Computed values

We ran r²SCAN+rVV10 on C11H15N5O6 in P21 and found that its mean atoms-in-molecules (AIM) charge on C is 0.59 e, its mean atoms-in-molecules (AIM) charge on H is 0.28 e, its mean atoms-in-molecules (AIM) charge on O is -0.97 e and its mean atoms-in-molecules (AIM) charge on N is -0.99 e.